First-principles data

Li3PSe4 [#215]; HSE06+BSE; binding energy of the lowest direct exciton 1.353 eV
cristobalite-type AlPO4 [#82], -2% isotropic strain within the (001) plane; HSE06+BSE; binding energy of the lowest direct exciton 1.529 eV; refractive index at 589 nm with excitons 1.557; vs observed: unstrained AlPO4 (berlinite, P3121): refractive index 1.524 (mean of ordinary and extraordinary indices, wavelength not clearly stated)